First-principles data

Task: estimate the r2SCAN on r2SCAN+rVV10 geometries result for intact adsorbed Mo(C6H6)2 on Ru(0001)-(2×2) with 0.25 ML of O in hcp sites (areal coverage of 0.99 per square nanometer) (remark: partly dissociated, with a bond stretched by over 18%; at best metastable, as a reacted form is lower; a bond of the surface opens).
Answer: work function of the adsorbate-covered surface 3.68 eV

Task: estimate the r2SCAN on r2SCAN+rVV10 geometries result for intact adsorbed RuCp2 on bare Rh(111) surface (areal coverage of 1.01 per square nanometer) (remark: partly dissociated, with a bond stretched by over 18%; at best metastable, as a reacted form is lower).
Answer: work function of the adsorbate-covered surface 3.74 eV

Task: estimate the r2SCAN on r2SCAN+rVV10 geometries result for intact adsorbed NiCp2 on bare Mo(110) surface (areal coverage of 0.89 per square nanometer) (remark: partly dissociated, with a bond stretched by over 18%; at best metastable, as a reacted form is lower).
Answer: work function of the adsorbate-covered surface 3.51 eV

Q: What does r2SCAN on r2SCAN+rVV10 geometries give for intact adsorbed SiMe3(NMe2) on bare Pd(111) surface (areal coverage of 0.95 per square nanometer)?
A: The work function of the adsorbate-covered surface is 3.96 eV.

Task: estimate the r2SCAN on r2SCAN+rVV10 geometries result for the adsorbed product of the step HfCl4 → HfCl3* + Cl* on bare Ta(110) surface (areal coverage of 0.81 per square nanometer) (remark: the product may have lower forms).
Answer: work function of the adsorbate-covered surface 4.54 eV

Task: estimate the r2SCAN on r2SCAN+rVV10 geometries result for intact adsorbed SiMeCl3 on clean TiN(100) surface (areal coverage of 0.86 per square nanometer) (remark: at best metastable, as a reacted form is lower).
Answer: work function of the adsorbate-covered surface 3.40 eV

Task: estimate the r2SCAN on r2SCAN+rVV10 geometries result for adsorbed atomic N on bare Co(0001) surface (areal coverage of 1.19 per square nanometer).
Answer: work function of the adsorbate-covered surface 5.09 eV